Computed values

- Ru(0001), with a quarter layer of O in hcp hollows (2×2), band of the antisymmetric Ru-O stretch of O bonded to three Ru (8 modes per cell), 1.0 nm² cell: DFT (PBEsol) (remark: not checked against measurements) IR intensity per cell from the dynamic dipole normal to the surface 0.0 km/mol
- gaseous tBuNH2⁺, doublet, cation of: tert-butylamine: ωB97X-D3(BJ) least positive CH₃ fragment charge (Hirshfeld) 0.13 e, highest Hirshfeld charge on any CH₃ group 0.17 e, Hirshfeld charge of the C atom with no attached H 0.06 e, total Hirshfeld charge of the NH₂ moiety 0.51 e, minimum Hirshfeld spin population on a single CH₃ group 0.03, highest Hirshfeld spin population among the CH₃ groups 0.15
- surface reaction C₂H₅* → C₂H₄* + H* on the Al-terminated γ-TiAl(110) surface: harmonic transition-state theory on optB88-vdW//rev-vdW-DF2 (remark: the same calculation in rev-vdW-DF2 missed its lab check on barriers) lg(k_fwd/s⁻¹) at 200 °C 2.9, lg(k_fwd/s⁻¹) at 300 °C 4.6, lg(k_fwd/s⁻¹) at 400 °C 5.7, log10(k_rev/s⁻¹) at 300 °C, per site at unit coverages 7.9
- gas-phase reaction Zr(iPr)4 → ZrH(iPr)3 + propene: PBE0-D3(BJ) (remark: not checked against measurements) ΔrH(298 K) 110.4 kJ/mol, ΔS of reaction at T = 298 K and p = 1 bar 141 J/(mol K)
- diamond cubic elemental silicon [Fd3̄m, no. 227], C_Si–Pt_Si, charge -1, spin 1/2, about Cs symmetry, nucleus: Si with 4 Si at 2.35 to 2.37 Å, 6.02 Å from the atom with the most spin, mean of 2 alike: r²SCAN on HSE06 geometries (remark: the isotropic part lacks core polarization) Si-29 contact hyperfine constant -35.6 MHz, ²⁹Si dipolar hyperfine coupling T (A∥ = a_iso + 2T) -3.75 MHz
- amorphous In-Ga oxide (In:Ga = 1:1), O atom (bonded to 2 In; 3.74 Å from the defect) at an O vacancy holding one H (charge +1; as H on metal; the missing O was bonded to 3 In; nearest metals In at 2.0 Å, In at 2.1 Å, In at 2.5 Å, Ga at 3.2 Å and In at 3.5 Å): r2SCAN meta-GGA (remark: such values missed their lab check; a learned potential made the glass) C_Q(¹⁷O) 5.78 MHz, EFG asymmetry parameter η 0.60
- Ge-doped tetragonal Hf₀.₅Zr₀.₅O₂ (P42/nmc) with 9.38% of the cation sites substituted, stress-free, one quasi-random Zr15Hf14Ge3O64 cell: HSE06 on r²SCAN+rVV10 geometries (remark: not checked against measurements) calculated bandgap (counting any defect levels) 5.9 eV
- beta′-MoO3 [P21/c]: optB88-vdW//rev-vdW-DF2 (remark: not checked against measurements) ΔE_f -2.1 eV atom⁻¹ [experimental value: MoO3 (molybdite, Pnma): formation enthalpy -745.2 kJ/mol, or -1.931 eV/atom (298 K)]